Computed values

We ran r²SCAN+rVV10 shifted to the HSE06 gap on Cs3Dy2YS6 (C2/m) and found that its refractive index n for 589 nm light polarised normal to (001) is 2.23, its index of refraction for a-polarized light (589 nm) is 2.29 and its refractive index for 589 nm light polarised parallel to the b-axis is 2.29.
When RbNiScF6 (Imma) is calculated with r²SCAN+U shifted to the HSE06 gap, the index of refraction for a-polarized light (589 nm) is 1.47, the refractive index for 589 nm light polarised parallel to the b-axis is 1.45 and the index of refraction along c at a wavelength of 589 nm is 1.46.
We ran r²SCAN+rVV10 shifted to the HSE06 gap on C10H16Cl5Cu3N4Se2 (C2/c) and found that its index of refraction at 36° to the a-axis for a wavelength of 589 nm is 1.14, its refractive index for 589 nm light polarised parallel to the b-axis is 1.94 and its refractive index (589 nm, 17° from c) is 2.03.
We ran r²SCAN+U+rVV10 shifted to the HSE06 gap on Mn(N2H5)2(SO4)2 (P-1) and found that its refractive index (589 nm, 16° from c) is 1.61, its RI at 589 nm (vibration direction 30° from b) is 1.62 and its index of refraction at 22° to the a-axis for a wavelength of 589 nm is 1.63.
When Li3Fe(CO3)(PO4) (P21/m) is calculated with r²SCAN+U shifted to the HSE06 gap, the refractive index for 589 nm light polarised parallel to the b-axis is 1.61, the index of refraction at 36° to the a-axis for a wavelength of 589 nm is 1.68 and the refractive index (589 nm, 29° from c) is 1.69.
We ran r²SCAN shifted to the HSE06 gap+SOC on Bi(SO4)F (Pnma) and found that its index of refraction for a-polarized light (589 nm) is 1.88, its refractive index for 589 nm light polarised parallel to the b-axis is 1.89 and its index of refraction along c at a wavelength of 589 nm is 1.87.
We ran r²SCAN+rVV10 shifted to the HSE06 gap on Rb2ZnCl4 (Pnma) and found that its index of refraction for a-polarized light (589 nm) is 1.66, its refractive index for 589 nm light polarised parallel to the b-axis is 1.65 and its index of refraction along c at a wavelength of 589 nm is 1.65.
When K2LaYS4 (P2/m) is calculated with r²SCAN+rVV10 shifted to the HSE06 gap, the refractive index n for 589 nm light polarised normal to (001) is 2.15, the refractive index for 589 nm light polarised parallel to the b-axis is 2.28 and the index of refraction for a-polarized light (589 nm) is 2.29.
We ran r²SCAN shifted to the HSE06 gap on Na3PO3S (R3c) and found that its n(E ⊥ c) at 589 nm is 1.66 and its index of refraction along c at a wavelength of 589 nm is 1.76.
When Cs2TiI5Br (I4mm) is calculated with r²SCAN+rVV10 shifted to the HSE06 gap, the n(E ⊥ c) at 589 nm is 3.12 and the index of refraction along c at a wavelength of 589 nm is 2.61.
We ran r²SCAN shifted to the HSE06 gap on BaCuPuS3 (Cmcm) and found that its index of refraction for a-polarized light (589 nm) is 2.15, its refractive index for 589 nm light polarised parallel to the b-axis is 2.52 and its index of refraction along c at a wavelength of 589 nm is 2.82.
When Rb3PS4 (Pnma) is calculated with r²SCAN+rVV10 shifted to the HSE06 gap, the index of refraction for a-polarized light (589 nm) is 1.97, the refractive index for 589 nm light polarised parallel to the b-axis is 1.98 and the index of refraction along c at a wavelength of 589 nm is 1.97.